1. Pd2As on a ZnO (10-10) substrate: r²SCAN with HSE06 band edges (remark: this method failed its lab check) n-type barrier height 0.25 eV, p-type barrier height 2.25 eV
2. ScGe on a Ge (111) substrate: r²SCAN with HSE06 band edges n-type barrier height 0.54 eV, p-type barrier height 0.11 eV
3. K-terminated cubic perovskite-structured KMgF3 (001)/Fe (110) interface: r²SCAN+rVV10 with HSE06 band edges n-type barrier height 4.25 eV
4. tetragonal HfO2 (100) with a cubic YB6 (110) overlayer: r²SCAN+rVV10 with HSE06 band edges (remark: this method failed a lab check: a barrier's change between two metals on one substrate) n-type barrier height 2.31 eV, p-type barrier height 3.99 eV
5. amorphous Sn0.6Sr0.4O1.6 on 4H-SiC: r²SCAN with hybrid band edges (remark: a learned potential made the glass; this method failed a lab check: barrier for electrons) conduction-edge offset (barrier for electrons) -1.433 eV
6. Er on an In2AsP (001) substrate: r²SCAN with HSE06 band edges (remark: this method failed a lab check: a barrier's change between two contacts on one III–V crystal; this method failed a lab check: a barrier's change between two nitrides or other such compounds on Si or Ge; 4f levels left out) n-type barrier height -0.51 eV, p-type barrier height 1.26 eV
7. WIr3 on CdS(10-10): r²SCAN with HSE06 band edges (remark: this method failed its lab check) n-type barrier height 0.18 eV, p-type barrier height 1.98 eV
8. V2C on a Ga2AsP (001) substrate: r²SCAN with HSE06 band edges (remark: this method failed its lab check) n-type barrier height 1.10 eV, p-type barrier height 0.71 eV
9. CoIn2 on an InAs (001) substrate: r²SCAN with HSE06 band edges (remark: this method failed its lab check) n-type barrier height -0.33 eV, p-type barrier height 0.58 eV
10. Pt3Te4 on 4H-SiC(000-1): r²SCAN with HSE06 band edges (remark: this method failed its lab check) n-type barrier height 1.52 eV, p-type barrier height 1.61 eV
11. Er3Si5 on a Si (111) substrate, with O segregation: r²SCAN with HSE06 band edges (remark: this method failed its lab check; 4f levels left out) n-type barrier height 0.12 eV, p-type barrier height 1.00 eV
12. Mo2C on InAlP2(110): r²SCAN with HSE06 band edges (remark: this method failed a lab check: a barrier's change between two contacts on one III–V crystal; this method failed a lab check: a barrier's change between two nitrides or other such compounds on Si or Ge) n-type barrier height 0.83 eV, p-type barrier height 1.40 eV